Computed values

DFT (r2SCAN) predicts that ScSn [Cmcm] has a stiffness matrix element C44 of 9.5 GPa, a stiffness matrix element C55 of 77.5 GPa and a stiffness matrix element C66 of 30.6 GPa.